formula & theory & remark & energy of the penetration transition state with respect to the free gas [eV] & permeation barrier from the physisorbed state [eV] \\
\hline
one He atom on free-standing graphene with a divacancy rebuilt as three pentagons and three heptagons & HSE06-D3(BJ) on r2SCAN+rVV10 geometries & r2SCAN+rVV10 missed its lab check on the few such cases measured; partly strain, at r2SCAN+rVV10's lattice constant & 4.71 & 4.73 \\